Simulation summary

1. reaction Mo(EtCp)2* → Mo(cyclo[C(CH2CH2)CHCHCHCH])(EtCp)* + H* on Mo(110): rev-vdW-DF2 (remark: this method missed its lab check) activation barrier from the adsorbed reactant 0.75 eV
2. the reaction Ru(cymene)(chd)* → Ru(cyclo[CH2CHCHCHCHCH])(cymene)* + H* on Ru(0001) precovered with 5.7 NH per nm², 1.59 nm² cell, chd: 1,3-cyclohexadiene, cymene: p-cymene: rev-vdW-DF2 (remark: this method missed its lab check on clean surfaces' barriers) activation barrier from the adsorbed reactant 0.86 eV
3. reaction RhO(EtCp)* → Rh(EtCp)* + O* on Rh(111): r2SCAN+rVV10//rev-vdW-DF2 (remark: the same calculation in rev-vdW-DF2 missed its lab check; the slab's lower magnetic state isn't used) activation barrier from the adsorbed reactant 0.12 eV
4. the reaction CH3NCH2* → CH3NCH* + H* on W(110): r2SCAN+rVV10//rev-vdW-DF2 (remark: the same calculation in rev-vdW-DF2 missed its lab check) activation barrier from the adsorbed reactant 0.28 eV, energy of the transition state relative to the gas-phase reactant -2.90 eV
5. SiHCl2(ads) → SiHCl(ads) + Cl(ads) on the Ir(111) surface: RPBE//rev-vdW-DF2 activation barrier from the adsorbed reactant 0.49 eV
6. CH3NHCHCH2* → CH3NHCHCH* + H* on Co/Si-terminated CoSi(100): r2SCAN+rVV10//rev-vdW-DF2 (remark: the same calculation in rev-vdW-DF2 missed its lab check; the slab's lower magnetic state isn't used) activation barrier from the adsorbed reactant 1.05 eV, energy of the transition state relative to the gas-phase reactant -0.98 eV